Simulation summary

[r2SCAN+D3(BJ)] AgAuP2O4 (Pm, #6): volume per atom = 14.8 Å^3/atom
[MS-PBEl] MgNi2P2 (I4/mmm, #139), point defect Al_Ni, 1/10 substitution: density of states N(E) averaged over approximately EF ± 0.4 eV = 0.315 states/eV per atom
[rMS-RPBEl] PdFeOTe (P4/nmm, #129): density of states N(E) averaged over approximately EF ± 0.2 eV = 0.555 states/eV per atom, spin polarisation in the vicinity of the Fermi level = -20.71 %, highest spin moment of any atom = 3.198 Bohr magnetons
[r2SCAN+D3(BJ)] Ti3Zn3N (Fd-3m, #227), point defect B_N, 1/4 substitution: substitution energy = 3.26 eV
[r2SCAN meta-GGA] titanium(II) selenide (P-6m2, #187), (11-20)-oriented surface, 11.8 Å thick: density of states N(E) averaged over approximately EF ± 0.2 eV = 0.484 states/eV per atom
[HSE06 hybrid DFT] Sc3HfAl8 (Cm, #8): density of states N(E) averaged over approximately EF ± 0.4 eV = 0.356 states/eV per atom
[r2SCAN meta-GGA] Pt2Si (I4/mmm), Sb substituting for Pt, 12.5% Sb: lattice parameter along the a axis = 3.954 Å, c lattice constant = 6.292 Å, average distance from the dopant site to its 10 nearest neighbors = 2.818 Å, ΔV/V (per-atom volumes) = 6.142 %
[SCAN+rVV10] CaMg4Pd2 (P42/mnm), (001) surface, 11.0 Å film: density of states N(E) averaged over approximately EF ± 0.2 eV = 0.478 states/eV per atom
[r2SCAN meta-GGA] Na2SrSnCl6 (R3), Ca substituting for Na (site 1 of 2), 1 in 8: total spin magnetic moment of the cell = 1 Bohr magnetons, highest spin moment of any atom = 0.121 Bohr magnetons
[DFT (PBEsol)] Ru2Ir2CuAl3 (R-3m, #166): density of states N(E) averaged over approximately EF ± 0.2 eV = 0.675 states/eV per atom
[HSE06 hybrid DFT] Cs2IrClBr5 (I4mm), (100) surface, 14.7 Å film: highest spin moment of any atom = 0.679 Bohr magnetons
[r2SCAN+rVV10] MgScS2 (R-3m, #166), (11-20)-oriented surface, 9.0 Å thick: computed E_gap = 0.00 eV
[r2SCAN meta-GGA] Fr3OI (P6_3/mmc, #194), point defect Cl_O, 1/6 substitution: lattice parameter along the a axis = 8.428 Å, c lattice constant = 7.633 Å, average distance from the dopant site to its 6 nearest neighbors = 3.425 Å, ΔV/V (per-atom volumes) = 7.535 %
[PET-OMat-S (machine-learned potential)] TaMo3Rh2Co2 (Fmm2, #42): volume per atom = 14.2 Å^3/atom
[r2SCAN+SOC] ScAuAg (P4/nmm): density of states N(E) averaged over approximately EF ± 0.2 eV = 0.311 states/eV per atom
[DFT (PBEsol)] K2NaCrH6 (Fm-3m): lowest zone-center optical phonon frequency (negative if imaginary) = 130.8 cm⁻¹
[r2SCAN+SOC] TaW7 (R-3m, #166), neutral point defect B_i, 32-site supercell, μ_W at the W-rich limit (remark: doubtful: it includes the strain energy of another functional's geometry): ΔEf = 2.10 eV
[r2SCAN meta-GGA] HfCoNiIn (F-43m), (110) surface, 6.6 Å film: magnetization M = 0.26 μ_B/atom
[MACE-MPA-0 (machine-learned potential)] TaCoNiSi3 (R3m, #160), (11-20)-oriented surface, 9.6 Å thick: E_surf = 1.80 J/m²
[r2SCAN meta-GGA] magnesium germanium nitride (I-42d, #122), (110)-oriented surface, 5.0 Å thick: CBM depth below vacuum = 3.42 eV
[HSE06 hybrid DFT] LiFePO4 (Cmcm) (remark: doubtful): computed largest gap near EF = 3.307 eV
[vdW-DF3-opt1] YRu2Ga2B (P4/mmm): density of states N(E) averaged over approximately EF ± 0.4 eV = 0.376 states/eV per atom
[vdW-DF2] LaAu2In2 (I4/mmm, #139), (100)-oriented surface, 4.4 Å thick: E_vac − EF = 4.05 eV
[SevenNet-0 (machine-learned potential)] wurtzite magnesium telluride, point defect Ti_Mg, 1/24 substitution: substitution energy = 1.35 eV